DFT results

crystal	space group	system	method	remark	direct MPE electron capture cross section at 300 K (initial charge +2) [cm²]
monoclinic HfO2	P21/c	Se on O's site, on the O site with 3 Hf neighbours at a mean 2.08 Å, net spin 0 μB at charge +2 and 1 μB at charge +1	HISS + one-dimensional multiphonon theory with HSE06 coupling	it has rearranged away from the named sites; one charge is never the lowest (negative U); from an extrapolated curve; other routes probably dominate; depends on where the coupling is taken; such values missed their lab check badly, and real capture can be far faster	4.9e-17